First-principles data

DFT-r2SCAN gives Ta2AlO6 (space group P42/mnm) a bulk elastic modulus of 258 GPa.